VWMo2S6Se2 [P1] by r²SCAN+D3(BJ)-ATM+SOC (remark: doubtful: it includes the strain energy of another functional's geometry) → excess enthalpy over a mechanical mixture of Cm WMoS₃Se and Cm VMoS₃Se -0.481 meV/atom